Computed values

According to r²SCAN, one In atom dissolved in the fluorosilicate dielectric (SiOF) with 7% F (charge 0, mean over cells' lowest sites) (remark: this method missed its lab check; the glass is a bond-switching model) has a d_NN of In of 2.89 Å.

At the r²SCAN level, substitutional In on the Ga site at a mixed-type threading dislocation with b = a + c in GaN (P6_3mc) (Burgers vector 1/3⟨11-23⟩, line along [0001], glide plane (1-100), lowest core structure found, one defect per 10.4 Å of line) shows a shortest bond length of In at the dislocation core in the 0 charge state of 2.18 Å, a Löwdin charge on In at the dislocation core in charge state 0 of 0.97 e, a distance r from the core center, most stable site, charge state 0 of 3.8 Å and an excess Voronoi volume of its most stable site in the clean dislocation core, for charge state 0 of 16.0 %.